Calculated properties

r²SCAN gives Ru2TiSi (P4/mmm) a Ru 4d partial density of states at the Fermi level per eV per Ru atom of 0.022, a Ti 3d partial density of states at the Fermi level per eV per Ti atom of 0.083 and a Si 3p partial density of states at the Fermi level per eV per Si atom of 0.002.
r²SCAN predicts that Sr2AgGe (P2_1/m) has a G-modulus of 20.1 GPa, an elastic modulus (E) of 50.6 GPa, a lateral contraction ratio ν of 0.26, a crystallographic density D_x of 4.85 g/cm^3, an incompressibility K of 34.7 GPa and an A^U of 0.25.
r²SCAN predicts that BaCrOsO6 (P312) has a total magnetic moment per atom of 0.00 μ_B/atom.
r²SCAN gives Y3VB7 (Cmcm) an elastic constant C44 of 163 GPa, an elastic constant C55 of 170 GPa and an elastic constant C66 of 152 GPa.
r²SCAN predicts that Ba3LaTc2O9 (P6_3/mmc) has a number of 5p electrons per barium atom in filled states of 5.9, a normalized first moment of the occupied Ba 5p projected density of states about E_F of -12.46 eV, a number of 5d electrons per lanthanum atom in filled states of 1.3, a normalized first moment of the occupied La 5d projected density of states about E_F of -3.86 eV, a number of 4f electrons per lanthanum atom in filled states of 0.3 and a normalized first moment of the occupied La 4f projected density of states about E_F of -2.95 eV.
r²SCAN predicts that Ba2InGe (Amm2) has a mean Bader atomic volume of barium of 33.2 Å3, a mean Bader atomic volume of indium of 41.3 Å3 and a mean Bader atomic volume of germanium of 41.6 Å3.
r²SCAN gives EuRhGe3 (I4mm) an elastic constant C11 of 157 GPa, an elastic constant C12 of 55.5 GPa, an elastic constant C13 of 70.0 GPa, an elastic constant C33 of 161 GPa, an elastic constant C44 of 40.8 GPa and an elastic constant C66 of 41.7 GPa.
r²SCAN gives La2Ni12Si7 (P-6) a R at λ = 450 nm of 46 %, a R at λ = 550 nm of 53 %, a R at λ = 633 nm of 51 % and a R at λ = 650 nm of 52 %.
r²SCAN predicts that Ni4Pt3 (Immm) has a nearest-neighbour bond length d(Ni–Pt) of 2.54 Å.
r²SCAN predicts that Sc2PdCu (P4/mmm) has a compression modulus of 108 GPa.
r²SCAN+rVV10 gives K4AuICl2 (P2/m) a number of 3p electrons per potassium atom in filled states of 6.0, a VBM-referenced center of mass of the occupied K 3p partial DOS of -12.72 eV, a number of 5d electrons per gold atom in filled states of 9.9, a VBM-referenced center of mass of the occupied Au 5d partial DOS of -1.14 eV, a number of 5p electrons per iodine atom in filled states of 5.7 and a VBM-referenced center of mass of the occupied I 5p partial DOS of -1.23 eV.
r²SCAN gives TmNi2P2 (I4/mmm) an abs. cross section per particle volume (small sphere in water, 400–700 nm) of 16 μm²/μm³ and an abs. cross section per particle volume (small sphere in water, 700–1350 nm) of 6.0 μm²/μm³.
r²SCAN+rVV10 predicts that RbTlPb2I6 (R3) has a VBM-referenced center of mass of the occupied Pb 6s partial DOS of -7.18 eV, a number of 6p electrons per lead atom in filled states of 1.6, a number of 5p electrons per iodine atom in filled states of 5.4 and a VBM-referenced center of mass of the occupied I 5p partial DOS of -1.58 eV.
r²SCAN shifted to the HSE06 gap gives Ba3LaNb3O12 (R3m) a n(E ⊥ c) at 589 nm of 2.27 and a n_c(589 nm) of 2.20. In experiments on Ba3LaNb3O12 (phase not stated), the refractive index is 2.104 (at 589 nm, least principal value).
r²SCAN with spin–orbit coupling gives C20H18N8NiS4 (P-1) a valence-band spin splitting Δ_v of 0.00 meV, a valence-band linear Rashba/Dresselhaus spin-splitting coefficient of 0.00 eV Å, a spin-orbit-induced spin splitting in the conduction band of 0.00 meV and a k-linear conduction-band spin-splitting coefficient of 0.00 eV Å.
r²SCAN predicts that Li4NCl (R-3m) has a magnitude of C_Q(Cl) of 1.83 MHz and a highest ν_NQR(Cl) of 0.913 MHz.